First-principles data

compound & space group & system & method & remark & result \\
\hline
rhombohedral Ti$_{4}$Ru & R$\bar{3}$m & - & TM & - & DOS within ~0.2 eV of E$_{F}$ 0.959 states/eV per atom \\
RhAl6Ge2 & P-62m & (10-10) surface, 5.8 Å film & MS-B86bl & - & DOS within ~0.2 eV of E$_{F}$ 0.376 states/eV per atom \\
tetragonal Ag$_{4}$Cu & I4/m & (110)-oriented surface, 13.4-Å-thick slab & r2SCAN+SOC & - & DOS within ~0.2 eV of E$_{F}$ 0.271 states/eV per atom \\
TaRh6Pt5 & Cmmm & (010) surface, 5.8 Å film & r2SCAN+SOC & - & DOS within ~0.2 eV of E$_{F}$ 1.268 states/eV per atom \\
TaWMo2P4 & P3m1 & (11-20) surface, 8.1 Å film & PBEsol & - & DOS within ~0.2 eV of E$_{F}$ 0.802 states/eV per atom \\
tetragonal Ta$_{4}$VGe$_{3}$ & I4/mcm & (101)-oriented surface, 11.1-Å-thick slab & PBEsol & - & DOS within ~0.2 eV of E$_{F}$ 0.554 states/eV per atom \\
tetragonal TiW$_{2}$ & I4/mmm & (001)-oriented surface, 19.0-Å-thick slab & MVS & - & DOS within ~0.2 eV of E$_{F}$ 0.920 states/eV per atom \\
tetragonal ordered Zr$_{2.5}$Ti$_{0.5}$Zn$_{2}$ & P4/mmm & (110)-oriented surface, 9.2-Å-thick slab & r2SCAN+rVV10 & - & DOS within ~0.2 eV of E$_{F}$ 0.827 states/eV per atom \\
tetragonal Sc$_{4}$ZrNi$_{5}$ & P4/mmm & (110)-oriented surface, 8.8-Å-thick slab & r2SCAN+rVV10 & - & DOS within ~0.2 eV of E$_{F}$ 0.686 states/eV per atom \\
tetragonal TiNbMnRu & P4mm & (110)-oriented surface, 15.0-Å-thick slab & r2SCAN+rVV10 & - & DOS within ~0.2 eV of E$_{F}$ 0.501 states/eV per atom \\
orthorhombic Pt$_{3}$In$_{2}$Sb & Cmcm & (010)-oriented surface, 10.6-Å-thick slab & r²SCAN & doubtful & DOS within ~0.2 eV of E$_{F}$ 0.459 states/eV per atom \\
tetragonal Sc$_{2}$In$_{3}$ & P4/m & - & LDA & - & DOS within ~0.2 eV of E$_{F}$ 0.742 states/eV per atom \\
GdCo2B2 & I4/mmm & - & r²SCAN & - & DOS within ~0.2 eV of E$_{F}$ 0.347 states/eV per atom; near-E$_{F}$ spin polarization 4.65 %; highest spin magnetic moment among all atomic sites 7.111 μB \\
cubic La$_{6}$CSb$_{2}$ & Fm$\bar{3}$m & (111)-oriented surface, 5.8-Å-thick slab & HSE06 & - & DOS within ~0.2 eV of E$_{F}$ 1.294 states/eV per atom \\
YRuSi & P4/nmm & - & HISS & - & DOS within ~0.2 eV of E$_{F}$ 0.463 states/eV per atom \\
rhombohedral Mg$_{3}$TiRh$_{4}$ & R$\bar{3}$m & (10$\bar{1}$0)-oriented surface, 3.8-Å-thick slab & LDA & doubtful & DOS within ~0.2 eV of E$_{F}$ 0.719 states/eV per atom \\
trigonal Pd$_{7}$Ag$_{2}$ & P$\bar{3}$1m & - & EV93 & - & DOS within ~0.2 eV of E$_{F}$ 1.357 states/eV per atom \\
Pd$_{4}$Au$_{5}$ & - & (100)-oriented film, thickness ≈ 8 Å, indexed as {110} in the underlying cubic cell & PBEsol & - & DOS within ~0.2 eV of E$_{F}$ 0.931 states/eV per atom \\
YbCuAs2 & P4/nmm & (100) surface, 9.7 Å film & OFR2 & - & DOS within ~0.2 eV of E$_{F}$ 0.317 states/eV per atom \\
hexagonal Mg$_{2}$NiSi & P6$_{3}$/mmc & (11$\bar{2}$0)-oriented surface, 8.2-Å-thick slab & PBEsol & - & DOS within ~0.2 eV of E$_{F}$ 0.266 states/eV per atom \\
tetragonal MoRh$_{2}$Al & P4/mmm & (110)-oriented surface, 7.9-Å-thick slab & HSE06 & - & DOS within ~0.2 eV of E$_{F}$ 0.474 states/eV per atom \\
rhombohedral Au$_{2}$AgZn & R$\bar{3}$m & - & HSE06 & - & DOS within ~0.2 eV of E$_{F}$ 0.252 states/eV per atom; mean Fermi velocity ⟨v$_{F}$⟩ 11.91 10⁵ m/s \\
Ni$_{3}$GeSi$_{2}$ & - & (001)-oriented film, ~8 Å slab cut parallel to the {101} planes of the tetragonal parent structure & HSE12s & - & DOS within ~0.2 eV of E$_{F}$ 0.326 states/eV per atom \\
rhombohedral Nb$_{3}$PdS$_{6}$ & R$\bar{3}$ & - & r2SCAN+D3(BJ) & - & DOS within ~0.2 eV of E$_{F}$ 0.689 states/eV per atom \\
monoclinic Ni$_{2}$Cu & C2/c & (001)-oriented surface, 4.0-Å-thick slab & r²SCAN & - & DOS within ~0.2 eV of E$_{F}$ 0.892 states/eV per atom; near-E$_{F}$ spin polarization -63.69 %; highest spin magnetic moment among all atomic sites 0.813 μB \\
rhombohedral BaSrMgPd & R3m & - & HSE06 & - & DOS within ~0.2 eV of E$_{F}$ 0.595 states/eV per atom \\
tetragonal LaPd$_{6}$Te$_{2}$ & I4mm & (100)-oriented surface, 4.1-Å-thick slab & PBEsol & - & DOS within ~0.2 eV of E$_{F}$ 0.611 states/eV per atom \\
trigonal Pt$_{4}$Cu$_{3}$Al$_{3}$ & P3m1 & (11$\bar{2}$0)-oriented surface, 4.2-Å-thick slab & WC & doubtful & DOS within ~0.2 eV of E$_{F}$ 0.381 states/eV per atom \\
orthorhombic Ni$_{6}$GaAl$_{5}$ & Cmmm & (010)-oriented surface, 18.3-Å-thick slab & LDA & - & DOS within ~0.2 eV of E$_{F}$ 0.453 states/eV per atom \\
tetragonal SrMg$_{2}$InGe & I4mm & (100)-oriented surface, 9.1-Å-thick slab & HSE06 & doubtful & DOS within ~0.2 eV of E$_{F}$ 0.322 states/eV per atom \\
cubic Ni$_{3}$Si & Pm$\bar{3}$m & (311)-oriented surface, 4.2-Å-thick slab & PBEsol & - & DOS within ~0.2 eV of E$_{F}$ 1.019 states/eV per atom \\
cubic MgZrPtPd & F$\bar{4}$3m & (110)-oriented surface, 11.4-Å-thick slab & r2SCAN+D3(BJ)+SOC & doubtful & DOS within ~0.2 eV of E$_{F}$ 0.596 states/eV per atom \\